{"formula": "La3InGe", "sg": "Fmmm", "case": "Si substituting for In, 1 in 6", "xc": "r²SCAN+SOC", "density of states N(E) averaged over approximately E_F ± 0.4 eV [states/eV per atom]": 0.794}
{"formula": "L12-ordered PtFe₃", "case": "Fe-site Pd, 1 in 24", "xc": "DFT (PBEsol)", "density of states N(E) averaged over approximately E_F ± 0.4 eV [states/eV per atom]": 1.203, "spin polarisation near the Fermi level [%]": -29.73, "highest spin moment of any atom [μB]": 2.692}
{"formula": "Al₄PtCo₃", "sg": "P4/mmm", "case": "Co-site Ni (site 3 of 3), 1 in 12", "xc": "HISS", "density of states N(E) averaged over approximately E_F ± 0.4 eV [states/eV per atom]": 0.203}
{"formula": "Ni6InSb", "sg": "P-6m2", "case": "neutral H interstitial, 24-atom cell", "xc": "DFT (PBEsol)", "density of states N(E) averaged over approximately E_F ± 0.4 eV [states/eV per atom]": 0.796}